DFT results

| compound | symmetry | system | theory | surface formation energy [J m-2] |
|---|---|---|---|---|
| Ti3GaAl2 | P-3m1 | (21-32) surface | r²SCAN | 1.6 |
| Pu2Tl3 | I4/mmm | (110) surface | r²SCAN | 0.6 |